Simulation summary

DFT (PBEsol) run on LaRuSi3 (space group I4mm, No. 107) finished: lowest optical phonon at the zone centre (negative if imaginary) = 138.6 cm⁻¹